DFT results

Bi2 Mn1 S4, ultrathin sheet; GGA-PBEsol; ionization potential (IP): 5.46 eV